We ran r²SCAN+rVV10 on a C atom (in C2H5F4W; bonded to 3 H and C) of the adsorbed product of the step O-WF5* + BEt3 → O-WEtF4* + BEt2F (earlier: WF6 binds at O-H and loses F as HF) on α-cristobalite SiO2(101) with 4.9 Q³ silanols/nm² (adsorbed at a surface density of 0.61 × 10¹⁴ per cm²) (remark: the product may have lower forms) and found that its d_C-H is 1.09 Å, its C-C bond distance is 1.51 Å and its vertical offset Δz from the highest non-H atom of the pre-adsorption surface is 1.3 Å.
When a C atom (in C5H3F6O2; bonded to H, O and 2 C) of reacted hexafluoroacetylacetone (enol) (turned into C5H3F6O2 (with H from the slab, on Si)) on Si(111), with one H on each top Si atom (coverage 0.87 per nm²) is calculated with r²SCAN+rVV10 (remark: other products may be lower), the d_C-H is 1.10 Å, the d_C-O is 1.43 Å, the lower end of the C–C bond-length range is 1.49 Å, the longest C-C bond distance is 1.53 Å and the vertical offset Δz from the highest non-H atom of the pre-adsorption surface is 2.6 Å.
When a C atom (in C10H9Ru; bonded to H and 2 C, and to Ru of the surface) of reacted RuCp2 (split into C10H9Ru (on Al and Ru) and H (on Ru)) on clean RuAl(110) slab (adsorbed at a surface density of 1.00 × 10¹⁴ per cm²) is calculated with r²SCAN+rVV10 (remark: other products may be lower), the d_C-H is 1.09 Å, the C-C bond distance is 1.47 Å, the C–Ru bond length to the surface is 2.13 Å and the vertical offset Δz from the highest non-H atom of the pre-adsorption surface is 2.2 Å.
When a C atom (bonded to 3 H and C; one of 4 alike) of intact adsorbed Hf(NEtMe)4 on bare α-Al2O3 (0001) substrate (adsorbed at a surface density of 0.73 × 10¹⁴ per cm²) is calculated with r²SCAN+rVV10, the d_C-H is 1.09 Å, the C-C bond distance is 1.53 Å and the vertical offset Δz from the highest non-H atom of the pre-adsorption surface is 2.9 Å.
We ran r²SCAN+rVV10 on a C atom (in C8H13Pt; bonded to H, 2 C and Pt, and to Mo of the surface) of the adsorbed product of the step Pt(MeCp)Me3 → Pt(MeCp)Me2* + Me* on bare Mo(110) (coverage 0.89 per nm²) (remark: the product may have lower forms) and found that its d_C-H is 1.09 Å, its lower end of the C–C bond-length range is 1.54 Å, its longest C-C bond distance is 1.57 Å, its d_C-Pt is 2.14 Å, its C–Mo bond length to the surface is 2.21 Å and its vertical offset Δz from the highest non-H atom of the pre-adsorption surface is 2.4 Å.
When a C atom (bonded to 3 H and C) of intact adsorbed EtCOOH on Ru(0001) with one hcp-bound O atom per four top-layer Ru atoms (2×2 periodicity) (adsorbed at a surface density of 0.99 × 10¹⁴ per cm²) is calculated with r²SCAN+rVV10, the d_C-H is 1.09 Å, the C-C bond distance is 1.52 Å and the vertical offset Δz from the highest non-H atom of the pre-adsorption surface is 3.0 Å.
When a C atom (bonded to H, O and 2 C) of intact adsorbed AlMe2(OiPr) on bare, unpassivated (001) surface of the C54 polymorph of TiSi2 (adsorbed at a surface density of 0.64 × 10¹⁴ per cm²) is calculated with r²SCAN+rVV10 (remark: the thin slab distorts; the surface is metastable, as it has a lower form; a bond of the surface opens), the d_C-H is 1.10 Å, the d_C-O is 1.45 Å, the C-C bond distance is 1.52 Å and the vertical offset Δz from the highest non-H atom of the pre-adsorption surface is 3.3 Å.
We ran r²SCAN+rVV10 on a C atom (bonded to 2 H, O and C; one of 4 alike) of intact adsorbed Si(OEt)4 on OH-terminated m-HfO2(-111) (terminal OH: 2.3 nm⁻², bridging OH: 2.3 nm⁻²) (adsorbed at a surface density of 0.76 × 10¹⁴ per cm²) and found that its d_C-H is 1.10 Å, its d_C-O is 1.41 Å, its C-C bond distance is 1.52 Å and its vertical offset Δz from the highest non-H atom of the pre-adsorption surface is 3.5 Å.
When a C atom (bonded to H and 2 C, and to N of the surface) of intact adsorbed RuCp2 on pristine β-Si3N4(0001) (adsorbed at a surface density of 0.67 × 10¹⁴ per cm²) is calculated with r²SCAN+rVV10 (remark: the surface is metastable, as it has a lower form; partly dissociated, with a bond stretched by over 18%), the d_C-H is 1.10 Å, the lower end of the C–C bond-length range is 1.50 Å, the longest C-C bond distance is 1.55 Å, the C–N bond length to the surface is 1.45 Å and the vertical offset Δz from the highest non-H atom of the pre-adsorption surface is 0.8 Å.
When a C atom (bonded to 3 H and In; C-In 2.16 Å) of intact adsorbed (3-dimethylaminopropyl)dimethylindium on bare a-InGaZnO4 (adsorbed at a surface density of 0.86 × 10¹⁴ per cm²) is calculated with r²SCAN+rVV10 (remark: one small patch, and a learned potential made the glass; partly dissociated, with a bond stretched by over 18%; at best metastable, as a reacted form is lower), the d_C-H is 1.09 Å and the vertical offset Δz from the highest non-H atom of the pre-adsorption surface is 2.5 Å.
We ran r²SCAN+rVV10 on a C atom (bonded to 2 H, O and C; one of 4 alike) of gaseous tetraethoxysilane (Si(OEt)4) (molecule in vacuo) and found that its d_C-H is 1.09 Å, its d_C-O is 1.43 Å and its C-C bond distance is 1.51 Å.
We ran r²SCAN+rVV10 on a C atom (in C3H9Si; bonded to 3 H and Si; one of 3 alike) of the adsorbed product of the step O-H* + SiMe3(NMe2) → O-SiMe3* + HNMe2 on Ge(100)-(2×1), with one OH and one H on each dimer, and every OH on the same side of the row (coverage 0.78 per nm²) (remark: the product may have lower forms) and found that its d_C-H is 1.09 Å, its d_C-Si is 1.86 Å and its vertical offset Δz from the highest non-H atom of the pre-adsorption surface is 1.6 Å.